DFT (r2SCAN) run on trigonal NbCuF₆ in P312, element: Li finished: calculated band gap once filled with Li = 0.52 eV